ScAg3Hg2 intermetallic [C2/m] / r²SCAN / E_form: -0.16 eV per atom